DFT results

At the r²SCAN level, a (11-20) slab of MnNiCa3O6 (R-3c) shows a surface formation energy of 1.22 J/m2.
At the r²SCAN level, a (11-20) slab of rhombohedral BiBa2SbO6 shows a surface formation energy of 0.70 J/m2.
According to r²SCAN, a (10-14) slab of Zn3Sr4Si5 (P-6m2) has a surface formation energy of 0.85 J/m2.
According to r²SCAN, a (20-1) slab of V2InO6 (C2/m) (remark: perhaps lowered by a distortion) has a surface formation energy of 0.85 J/m2.
According to r2SCAN+rVV10, a (201) slab of Cs2Te3 (Cmc2_1) has a surface formation energy of 0.30 J/m2.
At the r²SCAN level, the (211) surface of Mn12Fe17 (I-43m) shows a surface formation energy of 1.98 J/m2.
According to r2SCAN+rVV10, a (110) slab of ZnCu2GeTe2S2 (P1) (remark: may be polar) has a surface formation energy of 0.59 J/m2.
At the r²SCAN level, a (101) slab of tetragonal silicon disulfide (I-42d) shows a surface formation energy of 0.76 J/m2.
At the r²SCAN level, a (111) slab of NiVP (Pnma) shows a surface formation energy of 2.02 J/m2.
At the r²SCAN level, a (100) slab of Pd4CsSb12 (Im-3) shows a surface formation energy of 0.43 J/m2.
According to r²SCAN, the (331) surface of Hf6Rh7Ga16 (Fm-3m) has a surface formation energy of 1.56 J/m2.
According to r²SCAN, a (010) slab of Y2Ca2O5 (Cmce) has a surface formation energy of 1.24 J/m2.
According to r²SCAN, a (30-31) slab of AlMgDy (P-62m) has a surface formation energy of 1.31 J/m2.
According to r²SCAN, a (111) slab of CrAg2F8 (P-1) (remark: perhaps lowered by a distortion) has a surface formation energy of 0.23 J/m2.
At the r²SCAN level, a (111) slab of antiperovskite ZnCo3N shows a surface formation energy of 1.83 J/m2.
According to r2SCAN+rVV10, the (20-1) surface of In2TeSe4 (C2/m) has a surface formation energy of 0.15 J/m2.
At the r²SCAN level, a (001) slab of Ag4Se5S (Pmmn) shows a surface formation energy of 0.23 J/m2.
At the r²SCAN level, a (105) slab of Zn3Ba2As2O2 (I4/mmm) (remark: may be polar) shows a surface formation energy of 0.77 J/m2.
At the r2SCAN+rVV10 level, a (0001) slab of Sc2NH (P3m1) shows a surface formation energy of 1.07 J/m2.
At the r²SCAN level, the (10-12) surface of LaCrTeO6 (P-31c) shows a surface formation energy of 1.16 J/m2.
At the r²SCAN level, a (101) slab of Ni4YGe2 (Pnma) (NSP calculation) shows a surface formation energy of 1.24 J/m2.
According to GGA-PBEsol, a (210) slab of orthorhombic NbCaO3 has a surface formation energy of 1.42 J/m2.
According to r²SCAN, a (011) slab of Ru2Sc7Te2 (Imm2) has a surface formation energy of 0.83 J/m2.
At the r²SCAN level, a (101) slab of ZnMg4O5 (C2/m) shows a surface formation energy of 1.04 J/m2.